First-principles data

diamond cubic silicon, Te_Si-Oᵢ, charge +1, spin 1/2, about Cs symmetry, nucleus: Si with 4 Si at 2.35 to 2.36 Å, 5.75 Å from the atom with the most spin, mean of 2 alike, the lower in isotropic coupling's size of 2 such
functional: PBEsol on HSE06 geometries
remark: probably depends on the cell's size; the isotropic part lacks core polarization
²⁹Si isotropic hyperfine coupling constant: -18.7 MHz
anisotropic ²⁹Si hyperfine constant b (A∥ = a + 2b): -0.41 MHz

hafnon (hafnium silicate), F_O-Ti_Hf, charge 0, spin 1/2, about Cs symmetry, nucleus: Si with 4 O at 1.63 to 1.64 Å, 3.58 Å from the atom with the most spin
functional: DD-PBE0 on HSE06 geometries
remark: the isotropic part lacks core polarization
²⁹Si isotropic hyperfine coupling constant: -2.48 MHz
anisotropic ²⁹Si hyperfine constant b (A∥ = a + 2b): -0.46 MHz

β-silicon nitride, Hf_Si-P_Si, charge 0, spin 1/2, about C1 symmetry, nucleus: Si with 4 N at 1.72 to 1.78 Å, 2.88 Å from the atom with the most spin
functional: PBEsol on HSE06 geometries
remark: this charge is never the stable one; the isotropic part lacks core polarization
²⁹Si isotropic hyperfine coupling constant: -17.1 MHz
anisotropic ²⁹Si hyperfine constant b (A∥ = a + 2b): -10.4 MHz

4H-silicon carbide (P6₃mc), F_C-Sc_Si, 4H polytype, charge -1, spin 1/2, on the hexagonal site of Si and the quasi-cubic site of C, about Cs symmetry, nucleus: Si with 4 C at 1.88 to 1.90 Å, 5.18 Å from the atom with the most spin, mean of 2 alike
functional: DD-PBE0 on HSE06 geometries
remark: the isotropic part lacks core polarization
²⁹Si isotropic hyperfine coupling constant: -28.8 MHz
anisotropic ²⁹Si hyperfine constant b (A∥ = a + 2b): -1.99 MHz